DFT results

orthorhombic CsPbIClBr [Pmmm, orthorhombic] | PBEsol+D3 (remark: doubtful: it includes the strain energy of another functional's geometry) | ΔH_mix relative to CsPbCl2Br (P4/mmm) and CsPbI2Br (P4/mmm) 11.50 meV per atom